La4CoAg2 (C2/m), at 6 GPa; PBEsol; DOS within ~0.2 eV of E_F: 0.933 states/eV per atom
tetragonal SmTeF (P4/nmm); r2SCAN; DOS within ~0.2 eV of E_F: 1.055 states/eV per atom; DOS spin polarization near E_F: 65.32 %; largest atomic spin magnetic moment: 5.176 μ_B
monoclinic MnFeB8 (P2/m); r²SCAN+SOC; DOS within ~0.2 eV of E_F: 0.170 states/eV per atom; largest atomic spin magnetic moment: 0.724 μ_B; maximum on-site orbital magnetic moment (absolute value): 0.001 μ_B
tetragonal Cr2Rh3 (I4/mmm); r2SCAN; DOS within ~0.2 eV of E_F: 0.752 states/eV per atom; DOS spin polarization near E_F: 46.99 %; largest atomic spin magnetic moment: 2.485 μ_B
Ru3Pt (Imm2); r²SCAN+rVV10; DOS within ~0.2 eV of E_F: 1.028 states/eV per atom; average electron speed at the Fermi level: 4.072 10⁵ m/s
tetragonal Nb7Ge (I4/mmm); AM05; DOS within ~0.2 eV of E_F: 1.150 states/eV per atom
trigonal NbVSi3C5 (P3m1); r2SCAN; DOS within ~0.2 eV of E_F: 0.325 states/eV per atom
tetragonal MgHfPtZn (P42/mmc), (001) plane strained biaxially by +3.6%, remaining dimensions unchanged; r²SCAN+rVV10; DOS within ~0.2 eV of E_F: 0.447 states/eV per atom; strain energy: 36.09 meV/atom; avg. in-plane stress (+ = tension): 8.706 GPa
orthorhombic VRh (Cmmm); rSCAN; DOS within ~0.2 eV of E_F: 0.614 states/eV per atom; average electron speed at the Fermi level: 3.092 10⁵ m/s
cubic CrRh (Pm-3m); PBEsol; DOS within ~0.2 eV of E_F: 1.210 states/eV per atom; average electron speed at the Fermi level: 2.866 10⁵ m/s; DOS spin polarization near E_F: 80.87 %; Hill shear modulus: 57.12 GPa; aggregate Young's modulus Y (VRH): 157.5 GPa; largest atomic spin magnetic moment: 2.350 μ_B
trigonal BaYCu2Pb2 (P-3m1); AM05; DOS within ~0.2 eV of E_F: 0.470 states/eV per atom
orthorhombic PbSiGe2 (Pmm2), -0.75% biaxial strain parallel to (001); PBEsol; DOS within ~0.2 eV of E_F: 0.130 states/eV per atom; strain energy: 0.845 meV/atom; avg. in-plane stress (+ = tension): -0.699 GPa
monoclinic ordered Ta0.3Nb0.7 (C2/m), +0.5% biaxial strain parallel to (010); PBEsol; DOS within ~0.2 eV of E_F: 1.412 states/eV per atom; strain energy: 0.623 meV/atom; avg. in-plane stress (+ = tension): 1.001 GPa
V2Ni3 (I4/mmm); MS0; DOS within ~0.2 eV of E_F: 0.934 states/eV per atom
monteponite (CdO), +1.6% biaxial strain parallel to (001); LDA; DOS within ~0.2 eV of E_F: 0.204 states/eV per atom; average electron speed at the Fermi level: 2.288 10⁵ m/s; strain energy: 4.968 meV/atom; avg. in-plane stress (+ = tension): 3.780 GPa
orthorhombic TaRhCu2Ni2 (Imm2); revTPSS; DOS within ~0.2 eV of E_F: 0.675 states/eV per atom
tetragonal Fe4Ir2GaGe (P-4m2); LAK; DOS within ~0.2 eV of E_F: 0.539 states/eV per atom; DOS spin polarization near E_F: -39.48 %; largest atomic spin magnetic moment: 3.050 μ_B
tetragonal Lu2SnO (P4/nmm), +4.5% axial strain along [110] at fixed cross-section; PBEsol; DOS within ~0.2 eV of E_F: 0.162 states/eV per atom; strain energy: 23.66 meV/atom; applied uniaxial stress (σ > 0 for tension): 8.178 GPa
monoclinic Ta5W2 (C2/m), (001) plane strained biaxially by -1.5%, remaining dimensions unchanged; PBEsol; DOS within ~0.2 eV of E_F: 0.881 states/eV per atom; strain energy: 13.00 meV/atom; avg. in-plane stress (+ = tension): -8.512 GPa
tetragonal CoCuAl2 (I4/mmm), ε_[110] = -1%, uniaxial; LAK; DOS within ~0.2 eV of E_F: 0.472 states/eV per atom
CdI2-type ZrTe2, ε_[11-20] = -1%, uniaxial; LDA; DOS within ~0.2 eV of E_F: 0.322 states/eV per atom; average electron speed at the Fermi level: 4.500 10⁵ m/s
rhombohedral MoGa (R-3m); PBEsol; DOS within ~0.2 eV of E_F: 0.642 states/eV per atom; average electron speed at the Fermi level: 5.707 10⁵ m/s; total energy with respect to the I41/amd structure: -68.06 meV/atom
tetragonal Co4Zn3Sn (I4/mmm); r²SCAN+rVV10; DOS within ~0.2 eV of E_F: 0.492 states/eV per atom
Fe2Mn3Pt (P-3m1); PBEsol; DOS within ~0.2 eV of E_F: 0.827 states/eV per atom; DOS spin polarization near E_F: 71.90 %; largest atomic spin magnetic moment: 2.593 μ_B